Computed values

[optB88-vdW] CsCl-type AlRu, Sb_Ru, 1 out of 16: electronic density of states near the Fermi level (within about 0.4 eV) = 0.594 states/eV per atom
[MACE-MPA-0 (machine-learned potential)] orthorhombic Zn4AuRh3 (Pmmm, no. 47), Ni_Au, 1 out of 4: substitution energy = 0.08 eV
[r²SCAN] monoclinic SnHfS2Te2 (Cm, no. 8), V_Sn^{×} (next to 2 S and 4 Te), vs. pure elements, 36 atoms/cell: formation energy E_f = 1.70 eV
[HSE06] K2NiF4-type Ca2SiO4 (I4/mmm, no. 139), K_Ca, 1 out of 10 (remark: doubtful: a missing or small moment may come from starting with too little spin, or none): calculated maximum gap around the Fermi energy = 6.146 eV, total magnetic moment per cell = 0.000 μ_B, largest on-site spin moment = 0.000 μ_B